## potassium bismuth zirconium oxide KBiZr2O6 (space group P4mm)
TPSS results
calculated E_gap: 3.15 eV

## In2AlPSb2 (space group Cm), at 2 GPa
r²SCAN0 results
calculated E_gap: 2.03 eV

## intermetallic Ag3Bi (space group Pmmn)
rSCAN results
calculated E_gap: 0.00 eV

## intermetallic Pd2Au (space group C2/c)
r²SCAN+SOC results
calculated E_gap: 0.00 eV